PET-OMat-S (machine-learned potential) predicts that La2Ag3Al in Cm, No. 8 has a mean atomic volume of 24 Å³ per atom.
GGA-PBEsol gives Ta3Mn in P4/mmm, No. 123 a mean atomic volume of 16 Å³ per atom.
PET-OMat-S (machine-learned potential) gives Ga5PBi3Sb in Imm2, No. 44 a mean atomic volume of 30 Å³ per atom.
r2SCAN+D3(BJ) gives SrOBr in C2/m, No. 12 (under 6 GPa) a mean atomic volume of 20 Å³ per atom.
r²SCAN gives Nb4NiRu in P2/m, No. 10 a mean atomic volume of 16 Å³ per atom.
HSE predicts that BaPtCd3 in I4mm has a mean atomic volume of 27 Å³ per atom.
HSE predicts that Lu2CrAuC in P4/mmm (at 4 GPa) has a mean atomic volume of 18 Å³ per atom.
HISS predicts that Z-phase TaCrN in P4/nmm, No. 129 ((100) biaxial strain, ε = +1%) has a mean atomic volume of 11 Å³ per atom.